Simulation summary

DFT-HSE06 run on Rb2TlNiF6 [R-3, rhombohedral] finished: calculated E_g = 1.60 eV
DFT-r2SCAN run on CaAgAu2Zn2 [P-3m1, trigonal] finished: calculated E_g = 0.00 eV
DFT-HSE06 run on BiIn3Te4 [Immm, orthorhombic] finished: calculated E_g = 0.00 eV
DFT-HSE06 run on C12H11NO3 [P-1] finished: calculated E_g = 4.23 eV
DFT-r2SCAN run on Ca4Pd3Zn [Pmm2, orthorhombic] finished: calculated E_g = 0.00 eV
DFT-HSE06 run on Co2VSe4 [C2/m, monoclinic] finished: calculated E_g = 0.00 eV
DFT-HSE06 run on YScSe3 [C2, monoclinic] finished: calculated E_g = 1.46 eV
DFT-r2SCAN run on Sc3HfGeSi7 [Pmm2] finished: calculated E_g = 0.00 eV
DFT-HSE06 run on ZnCoO3 [C2/c, monoclinic] finished: calculated E_g = 1.92 eV
DFT-HSE06 run on SrGa2S4 [I422] finished: calculated E_g = 3.87 eV [expt.: SrGa2S4 (orthorhombic, Fddd): band gap = 4.4 eV]
DFT-HSE06 run on CaMg14VO16 [P4/mmm] finished: calculated E_g = 3.07 eV
DFT-HSE06 run on Ag2AuSb [P4/mmm, tetragonal] finished: calculated E_g = 0.00 eV
DFT-HSE06 run on vanadium dioxide [P-1, triclinic] finished: calculated E_g = 2.20 eV [expt.: VO2 (monoclinic, P21/c): band gap = 0.7 eV (low-temperature semiconducting phase)]
DFT-HSE06 run on AuSiTe [Pnma, orthorhombic] finished: calculated E_g = 0.00 eV
DFT-r2SCAN run on RbIrS2 [R-3m, rhombohedral] finished: calculated E_g = 1.49 eV
DFT-HSE06 run on Sr2BiInO6 [Pn-3, cubic] finished: calculated E_g = 2.02 eV